compound  case  method  remark  result
CH2NC* dissociation into CH2* and CN* on Mo(110)  -  rev-vdW-DF2  not checked against measurements  reaction energy (each species adsorbed separately) -1.16 eV
La interstitial in a-Si2N2O  averaged over the lowest-energy site in each cell  PBEsol on r2SCAN geometries  not checked against measurements; a learned potential made the glass; the guest binds to a flaw of the glass in some cells  transition level above valence band (+3/+1) 0.49 eV
zinc-blende Si0.5Ge0.5  defect pair of P replacing Si and a H interstitial, an ordered alloy, charge 0, atom: Ge with 3 Si at 2.42 Å and 1 P at 2.73 Å, 2.7 Å from the defect  r2SCAN ΔSCF  such values missed their lab check; one k-point can split like atoms by about 0.3 eV  core-level Ge 2p binding-energy shift (relative to the perfect crystal) -0.57 eV; initial-state part of the Ge 2p shift (relative to the perfect crystal) -0.45 eV; final-state (screening) part of the Ge 2p shift (relative to the perfect crystal) -0.12 eV
clean amorphous InGaZnO4 surface  C atom (in CH3; bonded to 3 H, and to 2 Zn of the surface) of the adsorbed product of the step AlMe2* → AlMe* + Me* (earlier: AlMe3 monomer dissociates at its bond to Me), at a coverage of 0.86/nm²  HSE06 ΔSCF on r2SCAN+rVV10 geometries  its lab check passed, but had no case like this; one small patch, and a learned potential made the glass; the product may have lower forms  core-level C 1s binding energy (from the vacuum level of the adsorbate-free surface, calibrated to one measured line) 290.06 eV